Crystal; Method; Remark; Result
RbSmO2(10-14) [R-3m] with a Rb3AuO(110) [Pm-3m] overlayer; r²SCAN+rVV10; -; "W_sep 0.413 J/m2; shortest distance across the interface 2.27 Å; interface dipole (ID) -1.39 eV"
I-42m Cu2ZnSiTe4(001) on I-4m2 KGa3(112); r²SCAN+rVV10; -; "W_sep 0.663 J/m2; shortest distance across the interface 2.35 Å; interface dipole (ID) 0.644 eV"
Re(0001) in contact with Sr-terminated orthorhombic perovskite-type SrZrO3(010); r²SCAN+rVV10; this method failed a lab check: a work of adhesion's change between two substrates; "W_sep 1.00 J/m2; W_adh (upper limit 2 × metal surface energy) 1.00 J/m2; angle of contact 133 deg"
CaZn2P2(0001) [P-3m1] with a Pd(111) [Fm-3m] overlayer; r²SCAN+rVV10; this method failed a lab check: work of separation; W_sep 2.19 J/m2